Simulation summary

formula; system; functional; remark; vertical ionization energy [eV]; adiabatic ionization energy (the cation is rearranged) [eV]; vertical electron affinity [eV]; adiabatic electron affinity [eV]; anion vertical detachment energy [eV]
gaseous V(O)H2; name: dihydridooxovanadium; r²SCAN-D4//ωB97X-D3(BJ); not checked against measurements; 9.33; 7.68; 1.06; 1.80; 2.07